DFT results

| crystal | case | method | remark | result |
|---|---|---|---|---|
| α-cristobalite SiO₂(101) with a single-silanol density of 4.9 nm⁻² | gain peak (mostly the O-H stretch of OH bonded to Si) in the infrared difference spectrum (after less before, reacting groups only, field normal to the surface, 20 cm-1 line width) of the step Si-O-H* + HfCl4 → Si-O-HfCl3* + HCl (earlier: SiCl4 binds at O-H and loses Cl as HCl, then H2O replaces the grafted group's Cl with OH, releasing HCl (three times)), 1.6 nm² surface cell | r²SCAN+rVV10 | such values missed their lab check in r2SCAN+rVV10; the product may have lower forms | harmonic wavenumber 3876 cm⁻¹ |
| Mo(110) with no preadsorbed species | band of the in-plane vibration of H bonded to three Mo (mixed with the up-and-down vibration of H bonded to three Mo; the lower in wavenumber of 2 such; one mode per cell) at the reacting site before the step Et* + H* → C2H6 (earlier: C2H6 dissociates at a bond to H), 1.1 nm² surface cell | r²SCAN+rVV10 | such values missed their lab check in r2SCAN+rVV10 | harmonic wavenumber 831 cm⁻¹; harmonic frequency with H replaced by D 589 cm⁻¹ |
| hydroxylated α-Al₂O₃(1-102) (4.1 terminal OH/nm², 4.1 bridging OH/nm²) | band of the bend of OH bonded to Al (the lower in wavenumber of 2 such; one mode per cell) at the reacting site after the step O-H* + HfCl4 → O-HfCl3* + HCl, 1.2 nm² surface cell | PBEsol | such values missed their lab check in r2SCAN+rVV10; the product may have lower forms | harmonic wavenumber 759 cm⁻¹ |
| 2×1-reconstructed (100) face of silicon with each row consisting of identically oriented OH–Si–Si–H dimers | band of the C-C stretch of CH3 bonded to C (mixed with the rock of CH3 bonded to C; the higher in wavenumber of 2 such; 2 modes per cell) at the reacting site after the step O-H* + Hf(NEtMe)4 → O-Hf(NEtMe)3* + HNEtMe, 1.2 nm² surface cell | rev-vdW-DF2 | the product may have lower forms | intensity-weighted centroid of the harmonic frequencies 1045 cm⁻¹ |